First-principles data

SrO$_2$ [No. 139] by rVV10 -> theoretical direct band gap 3.02 eV